{"formula": "WHfN2", "sg": "P-6m2", "case": "ordered, space group P-6m2, 62% unlike pairs", "xc": "PET-MAD-S 1.6 (machine-learned potential)", "relative energy vs. the P-6m2 ordering with 25% heteroatomic pairs [meV per atom]": -84.98}